First-principles data

formula  symmetry  system  theory  remark  result
CaCu2Ge2Sc  No. 164  (11-20) surface plane, film 8.4 angstroms in thickness  DFT-PBEsol  -  computed band gap Eg 0.00 eV
BaCrS3  No. 194  (10-10) surface plane, film 22.8 angstroms in thickness  DFT-r2SCAN  -  DOS within ~0.2 eV of EF 0.665 states/eV per atom; spin polarisation of the electronic states near the Fermi level 82.93 %; largest on-site spin moment 2.374 μB
Au2HfZn  No. 225  -  OFR2  -  DOS within ~0.2 eV of EF 0.416 states/eV per atom; Fermi velocity averaged over the Fermi surface 7.298 10⁵ m/s
Ca5MnP4  No. 8  (010) surface plane, film 8.1 angstroms in thickness  DFT-HSE06  not the ground state  ionization potential 3.36 eV